First-principles data

Within r2SCAN, a neutral Hf-on-Ni antisite in Hf4NiSi (P4/mcc) (24-atom cell) is found to have a DOS near EF (about ±0.4 eV) of 0.864 states/eV per atom. an AlCuNi(0 0 1) slab (Cmcm) (t_film = 7.6 Å) was studied in PBEsol, where its surface formation energy equals 2.09 J m⁻². Within rMS-RPBEl, Heusler FeCo2Ge (Fm-3m) is found to have a max. atomic spin moment ms of 3.046 Bohr magnetons. Hg substituting for Al in W6IrAl (Pm-3) (1 in 4) was studied in rMGGAC, where its DOS near EF (about ±0.4 eV) equals 0.721 states/eV per atom. Within HSE06, PdScSi (Pnma) (remark: doubtful: it includes the strain energy of another functional's geometry) is found to have a formation energy from the elements of -1.11 eV per atom. Within BLYP, an As2LaNi(1 0 0) slab (P4/nmm) (t_film = 4.0 Å) (remark: doubtful: it includes the strain energy of another functional's geometry) is found to have a surface formation energy of 0.55 J m⁻². Within MACE-MPA-0 (machine-learned potential), Fe4GaGeSn2 (I4mm) is found to have a formation energy from the elements of 0.18 eV per atom. An As atom occupying a Te lattice site (9-fold site) in S2SnTe2W (Cm) (sublattice concentration 1/12) was studied in r²SCAN+rVV10+SOC (remark: doubtful: it includes the strain energy of another functional's geometry), where its substitutional energy equals 0.11 eV.